Computed values

Within LC-ωPBE-D3(BJ)/SMD//B3LYP-D4, the aqueous cleavage of the Si-N bond of Si(NHSiH3)(NH2)2-NH2 (a cluster model of silicon nitride) by OH⁻ (3 further explicit waters, etchant at 1 mol/L, associative path) (remark: this method missed its lab check; ωB97M-V's Si-N barriers are far below those from measured etch rates) is found to have a Gibbs energy barrier at 25 °C (largest rise from the reactants or any minimum reached first) of 66.5 kJ/mol and a log10 of the Eyring rate per bond in s⁻¹ (25 °C, 1 mol/L of etchant) of 1.1.

Within PBE0-D3(BJ)/SMD//B3LYP-D4, the aqueous SiHF2-H + OH⁻ reaction (Si-H bond broken) (3 additional explicit water molecules, 1 M etchant, associative pathway, not the lowest path found) (remark: this method missed its lab check; rough, as a constrained structure stands in for a saddle) is found to have a Gibbs energy barrier at 25 °C (largest rise from the reactants or any minimum reached first) of 76.6 kJ/mol.